When triclinic C$_{50}$H$_{60}$N$_4$S$_2$ (space group P$\bar{1}$) is calculated with PBE0, the calculated energy band gap is 1.68 eV.
When Ti2MoNi (space group Fm-3m) is calculated with OFR2, the atomic volume is 14.2 Å3/atom.